First-principles data

HSE predicts that Zn4RhCo7B4 (P1, no. 1) (remark: doubtful: it includes the strain energy of another functional's geometry) has an E_mix (ref. Rh2ZnB and Co2ZnB, both Cmcm) of 12.79 meV/atom.